- amorphous InGaZnO4, O atom (bonded to 2 In and 1 Ga; 3.00 Å from the defect) at an O vacancy (charge 0; the missing O was bonded to 3 In and 1 Zn; nearest metals In at 1.7 Å, Zn at 1.7 Å, In at 2.3 Å, In at 2.6 Å and Ga at 3.6 Å): DFT-r2SCAN (remark: such values missed their lab check; a learned potential made the glass) C_Q (e²qQ/h) of ¹⁷O 5.67 MHz, EFG asymmetry parameter η 0.10
- wurtzite GaN, cobalt replacing gallium (CoGa), -1 charge state with 3 unpaired e⁻: DFT-PBEsol on-site force constant of Co along the softest direction 11.3 eV/Å², on-site IFC of Co (intermediate axis) 11.3 eV/Å², on-site force constant of Co along the stiffest direction 11.4 eV/Å²
- B2 TiRe: DFT-r2SCAN (remark: not checked against measurements) Drude plasma frequency squared, (ħω_p,D)² 60.4 eV²
- amorphous multicomponent oxide with In, Ga and Zn cations in a mole ratio of 2:1:1, O atom (bonded to 1 In and 2 Ga at 1.82 to 2.13 Å), quenched sample no. 1, free of defects: DFT-r2SCAN (remark: such values missed their lab check; a learned potential made the glass) C_Q (e²qQ/h) of ¹⁷O 3.53 MHz, EFG asymmetry parameter η 0.17
- hydroxylated bixbyite In₂O₃(111) surface with 3.4 bridging OH groups per nm², O atom (in ClMoO2; bonded to Mo, and to In of the surface; one of 2 alike) of the adsorbed product of the step O-H* + MoO2Cl2 → O-MoO2Cl* + HCl, θ = 0.56 nm⁻²: HSE06 ΔSCF on r2SCAN+rVV10 geometries (remark: its lab check passed, but had no case like this; the product may have lower forms; less sure, as electrons probably drifted into a level that the hole pulls down) O 1s XPS binding energy referred to the vacuum level of the surface before adsorption and calibrated to a single measured peak 535.96 eV, O 1s BE shift from the substrate signal 2.13 eV
- gaseous Ru(CO)3: ωB97M(2)//PBE0-D3(BJ) energy of the triplet relative to the singlet 52.9 kJ mol⁻¹
- alpha-quartz SiO2 (space group P3221), As on Si's site next to interstitial H, net spin 1 μB at charge +1 and 0 μB at charge 0, in a metastable form at charge +1: DD-r2SCAN (remark: it has rearranged away from the named sites; one charge is never the lowest (negative U); such values missed their lab check) vertical emission energy for radiative electron capture at charge state +1 5.56 eV, vertical photoionisation energy for electron release from charge state 0 8.96 eV, E_em for hole capture at q = 0 (vertical, if radiative) 1.62 eV, vertical excitation energy from the VBM to the defect level, initial charge state +1 5.02 eV
- clean GaN(0001)-2×2 with Ga adatoms, neutral Be atom on Ga's site, 1.05 nm² cell: r2SCAN+rVV10 (remark: includes a rearrangement of the surface; the polar slab has an unscreened field) mean length of the Be atom's bonds to the host (in the top atomic layer (a site that bears an adatom)) 1.70 Å
- monoclinic (P21/c) ZrO2 with uncompensated vacancies on 1.56% of the O sites, stress-free, Zr32O63 cell: DFT-HSE06 (remark: not checked against measurements) short lattice constant of the pseudocubic cell 5.150 angstrom, intermediate pseudocubic lattice parameter 5.197 angstrom, maximum pseudocubic lattice parameter 5.319 angstrom
- Si₃₂P₄O₇₄ model of phosphosilicate glass with one phosphorus atom per eight silicon atoms, one CO molecule, guest in the most stable position of one cell, its centre 2.76 Å from the nearest atom of the empty glass, nearest guest–host pair C–O at 2.68 Å: r2SCAN+rVV10 (remark: not checked against measurements; the glass is a bond-switching model) solution energy (relative to the free gas, negative if bound) -0.29 eV, zero-point correction to the dissolution energy 0.04 eV
- hydroxylated monoclinic ZrO2(-111), with 4.5 bridging OH per nm², reaction OH* + aniline → NHPh* + H2O, 1.33 nm² cell: optB88-vdW//r2SCAN+rVV10 (remark: not checked against measurements) reaction energy before product desorption, relative to the separated reactants -1.15 eV, reaction energy between isolated reactants and isolated products 0.01 eV, energy cost of desorbing the volatile by-product 1.16 eV
- bare Cr₂O₃(01-12) surface, reaction Cr* + BCl3(g) → [1 B in Cr's place]* + CrCl3(g) at a top Cr atom (originally bonded to 5 O), in-plane supercell area: 1.32 nm2: r2SCAN+rVV10 (remark: not checked against measurements) conversion-step reaction energy (negative = exothermic) 1.35 eV
- amorphous HfO₂ with 6.7 OH/nm², reaction Mo(C6H6)2 → Mo(C6H6)* + C6H6, 1.19 nm² surface unit cell, gas-phase pressure of 10 Pa: transition-state theory on r2SCAN+rVV10 (remark: this method missed its lab check on sticking probabilities; a lower path may exist; one patch of a glass that a learned potential made; the saddle covers only part of the step; the saddle may be that of another motion) Arrhenius activation energy E_a with the adsorbed state as initial state, T = 250 °C 1.64 eV, log10 of the forward prefactor in s⁻¹ at 250 °C, with the adsorbed state as the initial state 12.7, log10 k_fwd (k_fwd in s⁻¹, adsorbed reactant) at 250 °C -3.1, decadic logarithm of the reverse reaction rate constant, k in s⁻¹, at 250 °C 9.7
- breakup of a free Pt(OH) molecule into atomic platinum and OH⁻ on electron capture: CCSD(T)//ωB97X-D3(BJ) (remark: not checked against measurements; a ground state's spin is unsure) reaction threshold energy from thermochemistry at 0 K 1.29 eV
- gaseous Ru(acac)2, acac: acetylacetonato: ωB97M-V//PBE0-D3(BJ) spin multiplicity of the lowest-energy spin state 3
- the gas-phase reaction Sb(OMe)3 + H2O → Sb(OH)(OMe)2 + MeOH: PBE0-D3(BJ) (remark: not checked against measurements; the barrier from the reactants' complex may be much higher) Δ‡H (one step, 298 K, from separated reactants) 29.3 kJ mol⁻¹, Eyring activation entropy of one step at 298 K and 1 bar, with separated reactants as reference -162 J/(mol K)
- pristine (001) facet of C54-type TiSi₂, surface Ti atom (bonded to 7 Si, and to Ga of the adsorbate; level with the adsorbate-free surface's top heavy atom) beside reacted GaEt3 (split into C4H10Ga (on Si and Ti) and C2H5 (on Si and Ti)), θ = 0.64 nm⁻²: r2SCAN on r2SCAN+rVV10 geometries (remark: the thin slab distorts; the surface is metastable, as it has a lower form; other products may be lower) Bader atomic charge q(Ti) in the electronic ground state 1.26 e, atoms-in-molecules (AIM) charge on Ti with the core vacancy present and its charge counted 0.85 e
- isolated neutral Kr–Lu atom pair, lowest-energy electronic solution found: scalar-relativistic r2SCAN energy separation of the two lowest-lying electronic configurations found at an internuclear distance of 0.4 Å 0.90 eV, energy separation of the two lowest-lying electronic configurations found at an internuclear distance of 0.45 Å 0.31 eV, energy separation of the two lowest-lying electronic configurations found at an internuclear distance of 0.5 Å 0.15 eV, energy separation of the two lowest-lying electronic configurations found at an internuclear distance of 0.9 Å 0.65 eV, energy separation of the two lowest-lying electronic configurations found at an internuclear distance of 1 Å 0.56 eV, energy separation of the two lowest-lying electronic configurations found at an internuclear distance of 1.1 Å 0.13 eV
- amorphous Si2N2O with 1.7 NH2, 3.4 OH and 3.4 NH per nm², reaction O-H* + Ge2H6 → O-GeH3* + GeH4, 1.18 nm² cell: HSE06-D3(BJ)//r2SCAN+rVV10 (remark: r2SCAN+rVV10 missed its lab check on barriers; a lower path may exist; its edge-sharing tetrahedra may be unusually reactive; one patch of a glass that a learned potential made; the saddle may be that of another motion; the slab has a lower form) barrier height measured from the adsorbed state 1.79 eV, TS energy relative to separated reactants 1.18 eV
- a-Ga-Zn-O (cation ratio Ga:Zn = 1:1), Ga atom (with a share of the trapped electrons; neighbours O at 1.94, 2.01 and 2.02 Å; nearest metal Zn at 2.72 Å; 1.62 Å from the defect) at an O vacancy (charge 0; the missing O was bonded to 1 Ga and 3 Zn; nearest metals Ga at 1.6 Å, Zn at 1.8 Å, Zn at 2.5 Å, Zn at 2.7 Å and Ga at 3.6 Å): DFT-r2SCAN (remark: such values missed their lab check; a learned potential made the glass) ⁷¹Ga quadrupolar coupling constant C_Q -21.5 MHz, EFG asymmetry parameter η 0.35
- clean Ta(110) slab, etch step CCl4(g) → CCl (on 4 Ta) + 3 Cl (each on 3 Ta) (CCl4 breaking its C-Cl bond), in-plane supercell area: 1.23 nm2: r2SCAN+rVV10 difference in zero-point vibrational energy between the product and the separated reactants -0.02 eV
- Hf-doped wurtzite Al₀.₇₅Sc₀.₂₅N with Hf on 6.25% of cation sites and charge-compensating vacancies on 2.08% of cation sites, (0001) film, -2% biaxial strain, one Al₃₂Sc₁₂Hf₃N₄₈ SQS, single-domain: r2SCAN+rVV10 clamped-ion term e33^(0) -0.55 C/m2, ionic contribution to the piezoelectric coefficient e33 2.80 C/m2, clamped-ion elastic constant C33 407 GPa
- layered hexagonal (held flat) GaN with Sc on 33.3% of the cation sites, with the dopants filling whole columns along c, stress-free, Ga32Sc16N48 cell: DFT-PBEsol unit-cell dimension a 3.454 angstrom, lattice parameter c 4.532 angstrom
- surface decomposition of CH₃Cl* to CH₃* + Cl* on the Al termination of RuAl(100): rev-vdW-DF2 (remark: this method missed its lab check) activation energy from the adsorbed reactant 0.32 eV, E_TS − E(gas-phase reactant) -0.05 eV
- SnCl₄ on clean Si(100)-p(2×2) with buckled dimers, coverage 0.85 × 10¹⁴ cm⁻², molecular state: r2SCAN+rVV10 (remark: partly dissociated, with a bond stretched by over 18%; at best metastable, as a reacted form is lower in r2SCAN+rVV10) adsorbate net charge from Bader analysis -1.81 e, vacuum energy level shift on adsorption -0.12 eV, absolute Hirshfeld spin moment of the adsorbate 0.02 Bohr magnetons
- NiAl (space group Pm-3m, cubic), random distribution of nickel vacancies, Ni-site fraction 12%, overall site fraction 6.1/100: DFT-PBEsol typical nearest-neighbour Ni–Ni separation 2.79 angstrom, typical nearest-neighbor distance from Ni to Al 2.45 angstrom, typical nearest-neighbour Al–Al separation 2.78 angstrom
- gaseous Ru(PhEt)(dmbd), name: (2,3-dimethylbutadiene)(ethylbenzene)ruthenium: ωB97M-V//ωB97X-D3(BJ) Ru 4d contribution to the hole orbital after ionisation without geometry relaxation 50 %, C 2p contribution to the hole orbital after ionisation without geometry relaxation 42 %, H 1s contribution to the hole orbital after ionisation without geometry relaxation 5 %, rms radius of the hole orbital for vertical ionization 1.8 angstrom
- amorphous Al₂O₃ with 7.2 OH/nm², reaction O-H* + MoCl5 → O-MoCl4* + HCl at a full inhibitor layer of iodoethane (bound by EtI + H* → C2H5* + HI; 4.5 per nm²), 1.11 nm² periodic slab model: optB88-vdW//r2SCAN+rVV10 (remark: not checked against measurements; one patch of a glass that a learned potential made; the slab has a lower form) reaction energy between isolated reactants and isolated products -1.01 eV
- gas-phase reaction Ge(tBu)Cl3 → GeHCl3 + Me2C=CH2: ωB97M(2)//PBE0-D3(BJ) (remark: not checked against measurements) ΔH_rxn at 298 K 133.8 kJ mol⁻¹
- N-doped amorphous In-Ga-O (one N_O, In:Ga = 1:5), at the oxygen site with four gallium nearest neighbours at 1.89, 1.93, 2.06 and 2.28 Å prior to defect formation: DFT-r2SCAN (remark: a learned potential made the glass; not checked against measurements, and a related check on crystals missed; a single hole may be bound too weakly; one site in one model) (0/1-) CTL below the CBM 1.09 eV, (0/1-) CTL above the VBM 0.92 eV
- GeSi₃ (space group P-4m2, tetragonal), chromium replacing silicon (CrSi), at the 2g position of the ordered alloy, a site surrounded by 2 Si and 2 Ge atoms at 2.38 Å on average: DD-RSH-CAM (remark: this method missed its lab check on levels) zero-phonon line for hole capture in charge state -1 0.65 eV, d_FC (hole capture, initial charge state -1) 0.15 eV, mean phonon energy of the q → q + 1 hole-capture transition with q = -1 27 meV, lower bound on the Huang–Rhys factor S for hole capture in charge state -1 5.5, classical nonradiative hole-trapping barrier (defect charge -1 before capture) 0.43 eV, emission peak energy for radiative hole capture in charge state -1 0.50 eV
- O vacancy with 2 added F atoms near the monoclinic HfO₂(001)/amorphous SiO₂ interface, defect depth 0.2 Å from interface 1, host m-HfO₂: DFT-HSE06 (remark: one site in one model; shallow levels aren't counted; includes a wider rearrangement of the stack) equilibrium defect charge state for E_F at the monoclinic HfO₂ VBM 0.00 e, stable charge state at E_F = E_CBM of monoclinic HfO₂ -2 e